{"formula": "epsilon-HfH2", "sg": "I4/mmm", "xc": "r²SCAN", "density of states within about 0.4 eV of the Fermi energy [states/eV per atom]": 0.179, "maximum phonon frequency at Γ (simulation cell) [cm⁻¹]": 1418}
{"formula": "CdCu2ZnO4", "sg": "P-42m", "xc": "GGA-PBEsol", "density of states within about 0.4 eV of the Fermi energy [states/eV per atom]": 0.349, "spin polarization P close to the Fermi level [%]": 28.70, "Hill shear modulus [GPa]": 36.05, "VRH-averaged elastic modulus E [GPa]": 98.36, "maximum phonon frequency at Γ (simulation cell) [cm⁻¹]": 530.1, "maximum site-projected spin moment [μ_B]": 0.573}
{"formula": "Ti4Ta4SiGe3", "sg": "Amm2", "case": "(100) plane strained biaxially by +2.4%, remaining dimensions unchanged", "xc": "HSE", "density of states within about 0.4 eV of the Fermi energy [states/eV per atom]": 0.439, "strain energy [meV per atom]": 24.72, "average in-plane stress (tensile positive) [GPa]": 9.246}
{"formula": "MoInO4", "sg": "I4_1md", "xc": "DFT-LDA", "density of states within about 0.4 eV of the Fermi energy [states/eV per atom]": 0.487, "spin polarization P close to the Fermi level [%]": 6.84, "maximum site-projected spin moment [μ_B]": 0.223}
{"formula": "MoNb2Al9", "sg": "Fmmm", "xc": "HSE", "density of states within about 0.4 eV of the Fermi energy [states/eV per atom]": 0.258}
{"formula": "NbMo4", "sg": "P-1", "xc": "r²SCAN", "density of states within about 0.4 eV of the Fermi energy [states/eV per atom]": 0.495, "maximum phonon frequency at Γ (simulation cell) [cm⁻¹]": 269.6}
{"formula": "ZrMoTiTe6", "sg": "R3", "xc": "r2SCAN+rVV10", "density of states within about 0.4 eV of the Fermi energy [states/eV per atom]": 0.386, "spin polarization P close to the Fermi level [%]": 15.58, "maximum phonon frequency at Γ (simulation cell) [cm⁻¹]": 242.3, "maximum site-projected spin moment [μ_B]": 1.866}
{"formula": "MnSnNi10", "sg": "C2/m", "xc": "GGA-PBEsol", "density of states within about 0.4 eV of the Fermi energy [states/eV per atom]": 1.240, "spin polarization P close to the Fermi level [%]": -25.28, "Hill shear modulus [GPa]": 88.59, "VRH-averaged elastic modulus E [GPa]": 232.1, "maximum site-projected spin moment [μ_B]": 3.175, "ν_VRH": 0.310}
{"formula": "Mn4Fe3Ni", "sg": "Fmm2", "xc": "r²SCAN", "density of states within about 0.4 eV of the Fermi energy [states/eV per atom]": 1.187, "Hill shear modulus [GPa]": 163.8, "VRH-averaged elastic modulus E [GPa]": 417.3, "maximum phonon frequency at Γ (simulation cell) [cm⁻¹]": 335.7, "mixing energy relative to MnFe and MnNi in the Pmmn structure [meV per atom]": 9.156, "ν_VRH": 0.274}
{"formula": "Ag3AlB8", "sg": "P6/mmm", "xc": "GGA-PBEsol", "density of states within about 0.4 eV of the Fermi energy [states/eV per atom]": 0.235}
{"formula": "La2SbTe", "sg": "C2/m", "xc": "GGA-PBEsol", "density of states within about 0.4 eV of the Fermi energy [states/eV per atom]": 0.485, "maximum phonon frequency at Γ (simulation cell) [cm⁻¹]": 152.3}
{"formula": "PtAu2Al", "sg": "I4/mcm", "xc": "BEEF-vdW", "density of states within about 0.4 eV of the Fermi energy [states/eV per atom]": 0.390}